r2SCAN gives tetragonal barium gold gallium germanide (BaAu2GaGe) in #119 an interband ε2 (0.5 eV) of 57, an interband ε2 (0.75 eV) of 42, an interband ε2 (1 eV) of 32, an interband ε2 (1.25 eV) of 28, an interband ε2 (1.5 eV) of 21 and an interband ε2 (2 eV) of 13.
r2SCAN predicts that orthorhombic Ba-Ca-Zn compound BaCa2Zn2 in #65 has an interband ε2 (0.5 eV) of 48, an interband ε2 (0.75 eV) of 32, an interband ε2 (1 eV) of 24, an interband ε2 (1.25 eV) of 19, an interband ε2 (1.5 eV) of 12 and an interband ε2 (2 eV) of 8.4.
r2SCAN gives tetragonal La-Zn-In-Al compound LaZn2InAl in #119 an interband ε2 (3 eV) of 17 and an interband ε2 (5 eV) of 6.6.
r2SCAN gives monoclinic barium nickel carbide (Ba4Ni3C5) in #12 an interband ε2 (0.5 eV) of 20, an interband ε2 (0.75 eV) of 20, an interband ε2 (1 eV) of 12, an interband ε2 (1.25 eV) of 8.2, an interband ε2 (1.5 eV) of 8.8 and an interband ε2 (2 eV) of 9.8.
r2SCAN gives orthorhombic Ir-Zn-Ga compound Ir3Zn2Ga in #65 an interband ε2 (0.5 eV) of 34, an interband ε2 (0.75 eV) of 15, an interband ε2 (1 eV) of 8.2, an interband ε2 (1.25 eV) of 5.5, an interband ε2 (1.5 eV) of 4.9 and an interband ε2 (2 eV) of 9.1.
r2SCAN predicts that tetragonal Fe-Co-Pt compound FeCo2Pt in #119 has an interband ε2 (3 eV) of 18 and an interband ε2 (5 eV) of 6.8.
r2SCAN predicts that orthorhombic Rh-In compound Rh5In3 in #65 has an interband ε2 (0.5 eV) of 107, an interband ε2 (0.75 eV) of 67, an interband ε2 (1 eV) of 43, an interband ε2 (1.25 eV) of 32, an interband ε2 (1.5 eV) of 28 and an interband ε2 (2 eV) of 20.
r2SCAN+rVV10 gives monoclinic cobalt tin selenide (CoSnSe3) in #11 an interband ε2 (0.5 eV) of 9.6, an interband ε2 (0.75 eV) of 8.1, an interband ε2 (1 eV) of 16, an interband ε2 (1.25 eV) of 26, an interband ε2 (1.5 eV) of 19 and an interband ε2 (2 eV) of 20.
r2SCAN predicts that Y2Au4Ga3Al in P-4m2 has an interband ε2 (0.5 eV) of 48, an interband ε2 (0.75 eV) of 35, an interband ε2 (1 eV) of 22, an interband ε2 (1.25 eV) of 14, an interband ε2 (1.5 eV) of 18 and an interband ε2 (2 eV) of 11.
r2SCAN gives TaIrSi in Pnma an interband ε2 (3 eV) of 18 and an interband ε2 (5 eV) of 9.6.
r2SCAN predicts that CaTaRu2 in P4/mmm has an interband ε2 (3 eV) of 14 and an interband ε2 (5 eV) of 13.
r2SCAN gives orthorhombic Sc-Ni-Al compound Sc3Ni3Al in #63 an interband ε2 (0.5 eV) of 90, an interband ε2 (0.75 eV) of 58, an interband ε2 (1 eV) of 38, an interband ε2 (1.25 eV) of 28, an interband ε2 (1.5 eV) of 22 and an interband ε2 (2 eV) of 17.
r2SCAN gives tetragonal barium gold aluminum silicide (Ba2Au4AlSi3) in #115 an interband ε2 (0.5 eV) of 45, an interband ε2 (0.75 eV) of 33, an interband ε2 (1 eV) of 19, an interband ε2 (1.25 eV) of 17, an interband ε2 (1.5 eV) of 16 and an interband ε2 (2 eV) of 15.
r2SCAN predicts that Ca3Au3Zn8 in Immm has an interband ε2 (3 eV) of 8.6 and an interband ε2 (5 eV) of 4.7.
r2SCAN gives tetragonal Ni-Cu-Bi compound NiCuBi in #129 an interband ε2 (3 eV) of 13 and an interband ε2 (5 eV) of 7.3.
r2SCAN+rVV10 predicts that monoclinic bismuth phosphide (BiP) in #12 has an interband ε2 (0.5 eV) of 5.7, an interband ε2 (0.75 eV) of 13, an interband ε2 (1 eV) of 15, an interband ε2 (1.25 eV) of 14, an interband ε2 (1.5 eV) of 15 and an interband ε2 (2 eV) of 19.
r2SCAN predicts that ZrCoAl3 in Pnma has an interband ε2 (3 eV) of 17 and an interband ε2 (5 eV) of 11.
r2SCAN gives Sc2CoIn8 in P4/mmm an interband ε2 (3 eV) of 16 and an interband ε2 (5 eV) of 8.1.
r2SCAN gives orthorhombic Ca-La-Rh compound Ca2LaRh2 in #71 an interband ε2 (3 eV) of 12 and an interband ε2 (5 eV) of 5.5.
r2SCAN predicts that orthorhombic tantalum iron phosphide (TaFeP) in #62 has an interband ε2 (0.5 eV) of 32, an interband ε2 (0.75 eV) of 18, an interband ε2 (1 eV) of 31, an interband ε2 (1.25 eV) of 35, an interband ε2 (1.5 eV) of 40 and an interband ε2 (2 eV) of 30.
r2SCAN gives tetragonal lanthanum gallium germanide (La3Ga4Ge) in #140 an interband ε2 (0.5 eV) of 76, an interband ε2 (0.75 eV) of 51, an interband ε2 (1 eV) of 26, an interband ε2 (1.25 eV) of 23, an interband ε2 (1.5 eV) of 19 and an interband ε2 (2 eV) of 17.
r2SCAN predicts that tetragonal Zr-In-Al compound ZrIn2Al in #119 has an interband ε2 (3 eV) of 26 and an interband ε2 (5 eV) of 9.8.
r2SCAN+rVV10 predicts that monoclinic Au4GeBi5 in #12 has an interband ε2 (0.5 eV) of 129, an interband ε2 (0.75 eV) of 91, an interband ε2 (1 eV) of 58, an interband ε2 (1.25 eV) of 47, an interband ε2 (1.5 eV) of 37 and an interband ε2 (2 eV) of 21.
r2SCAN gives hexagonal Hf-Ni-Ga compound HfNiGa in #189 an interband ε2 (3 eV) of 18 and an interband ε2 (5 eV) of 10.